First-principles data

Mn$_{2}$SSe (R$\bar{3}$m), neutral Vac$_{\mathrm{S}}$, 28-atom supercell, referenced to the pure elements | MACE-MPA-0 (machine-learned potential) | defect formation enthalpy ΔH$_{f}$ 2.81 eV
La$_{2}$O$_{2}$S (lanthanum oxysulfide) (C2/m), neutral Vac$_{\mathrm{S}}$, in-plane strain: +1.2% biaxial, plane: (10$\bar{1}$0), cell size: 30 atoms, μ$_{i}$ = μ$_{i}$(pure element) | DFT (PBE) (remark: doubtful: it includes the strain energy of another functional's geometry) | defect formation enthalpy ΔH$_{f}$ 4.70 eV
intermetallic CoAl$_{5}$ (P2/m), neutral Vac$_{\mathrm{Al}}$ (next to 10 Al and 2 Co), aluminum-rich, 36 atoms/cell | DFT-LDA (remark: doubtful: it includes the strain energy of another functional's geometry) | defect formation enthalpy ΔH$_{f}$ 0.78 eV
In$_{3}$GaSe$_{3}$S (P3m1), neutral Vac$_{\mathrm{In}}$ (next to 1 In and 3 Se), 32-atom supercell, referenced to the pure elements | DFT-LDA (remark: doubtful: it includes the strain energy of another functional's geometry) | defect formation enthalpy ΔH$_{f}$ 2.98 eV
PtNi$_{3}$Si$_{4}$ (platinum nickel silicide) (Pm), neutral Vac$_{\mathrm{Ni}}$ (site 2 of 3), 32-atom supercell, referenced to the pure elements | DFT (PBE) | defect formation enthalpy ΔH$_{f}$ 1.78 eV
alpha-tungsten, neutral Vac$_{\mathrm{W}}$, 32-atom supercell, referenced to the pure elements | GFN1-xTB (tight binding) | defect formation enthalpy ΔH$_{f}$ 1.01 eV [expt.: W (bcc, Im-3m): vacancy formation energy = 3.6 eV (quenching)]
Nb$_{2}$AlC MAX phase (P6$_{3}$/mmc), neutral Vac$_{\mathrm{Nb}}$, 32-atom supercell, referenced to the pure elements | r2SCAN meta-GGA | defect formation enthalpy ΔH$_{f}$ 4.10 eV
Ga4AlAs5 (R3m), neutral Ga vacancy (site 3 of 4), 30-atom cell, from the pure elements | vdW-DF2 (remark: doubtful: it includes the strain energy of another functional's geometry) | defect formation enthalpy ΔH$_{f}$ 1.99 eV
cuprite-type gold(I) oxide, neutral Vac$_{\mathrm{Au}}$, gold-rich, 24 atoms/cell | MS2 (remark: doubtful: it includes the strain energy of another functional's geometry) | defect formation enthalpy ΔH$_{f}$ -0.72 eV
Fe2PtPd (I4/mmm), neutral Pt vacancy, 32-atom cell, from the pure elements | TPSS (remark: doubtful: it includes the strain energy of another functional's geometry) | defect formation enthalpy ΔH$_{f}$ 2.66 eV
beta-magnesium chloride (P$\bar{3}$m1), neutral Li$_{\mathrm{i}}$, +1% biaxial (0001) strain, 27-atom supercell, Mg-rich conditions | rVV10 | defect formation enthalpy ΔH$_{f}$ 1.25 eV
GeBiSbTe4 (R3m), neutral Te vacancy (next to 3 Ge and 3 Sb), 28-atom cell, from the pure elements | DFT-LDA (remark: doubtful: it includes the strain energy of another functional's geometry) | defect formation enthalpy ΔH$_{f}$ 2.26 eV
Y$_{3}$TlP$_{4}$ (yttrium thallium phosphide) (Pm$\bar{3}$m), neutral Vac$_{\mathrm{Y}}$, 32-atom supercell, referenced to the pure elements | DFT (PBEsol) | defect formation enthalpy ΔH$_{f}$ 5.28 eV
Ga5AlN6 (Cm), neutral Al-on-Ga antisite (site 1 of 5), 36-atom cell, from the pure elements | PET-OMat-S (machine-learned potential) | defect formation enthalpy ΔH$_{f}$ -1.85 eV
TiNb$_{3}$Al$_{2}$C$_{2}$ (titanium niobium aluminum carbide) (P3m1), neutral Vac$_{\mathrm{Ti}}$, 32-atom supercell, referenced to the pure elements | PET-MAD-S 1.6 (machine-learned potential) | defect formation enthalpy ΔH$_{f}$ 4.80 eV
Cd$_{4}$S$_{2}$SeTe (R3m), neutral Vac$_{\mathrm{Cd}}$ (next to 1 S and 3 Se), 32-atom supercell, referenced to the pure elements | WC (remark: doubtful: it includes the strain energy of another functional's geometry) | defect formation enthalpy ΔH$_{f}$ 2.80 eV
Sn$_{2}$Si$_{4}$C$_{3}$Ge$_{3}$ (Pmm2), neutral C$_{\mathrm{i}}$, 24-atom supercell, referenced to the pure elements | PET-OMat-S (machine-learned potential) | defect formation enthalpy ΔH$_{f}$ 2.11 eV
In$_{4}$P$_{2}$AsSb (R3m), neutral Sb$_{\mathrm{As}}$, 32-atom supercell, referenced to the pure elements | PET-OMat-S (machine-learned potential) | defect formation enthalpy ΔH$_{f}$ 0.44 eV
Hg$_{3}$Zn$_{3}$SeTe$_{5}$ (P3m1), neutral Vac$_{\mathrm{Te}}$ (site 4 of 5), 36-atom supercell, referenced to the pure elements | WC (remark: doubtful: it includes the strain energy of another functional's geometry) | defect formation enthalpy ΔH$_{f}$ 1.80 eV
AlScInN$_{3}$ (aluminum scandium indium nitride) (P3m1), neutral H$_{\mathrm{i}}$, 24-atom supercell, referenced to the pure elements | AM05 (remark: doubtful: it includes the strain energy of another functional's geometry) | defect formation enthalpy ΔH$_{f}$ 1.91 eV
GaAlSb$_{2}$ (gallium aluminum antimonide) (P3m1), neutral Ga$_{\mathrm{Sb}}$ (site 6 of 6), 36-atom supercell, referenced to the pure elements | DFT (PBE) (remark: doubtful: it includes the strain energy of another functional's geometry) | defect formation enthalpy ΔH$_{f}$ 0.94 eV
InGaBAs$_{3}$ (P3m1), neutral In$_{\mathrm{Ga}}$, 24-atom supercell, referenced to the pure elements | PET-MAD-S 1.6 (machine-learned potential) | defect formation enthalpy ΔH$_{f}$ 0.62 eV
α-tantalum hemicarbide (P$\bar{3}$m1), neutral Vac$_{\mathrm{Ta}}$, carbon-rich, 27 atoms/cell | DFT (PBE) (remark: doubtful: it includes the strain energy of another functional's geometry) | defect formation enthalpy ΔH$_{f}$ 4.06 eV
InGaN2 (P3m1), neutral N vacancy (next to 1 Ga and 3 In), under +1% of biaxial strain in the (0001) plane (on the ordered crystal's own axes), 36-atom cell, from the pure elements | DFT (PBEsol) | defect formation enthalpy ΔH$_{f}$ 1.64 eV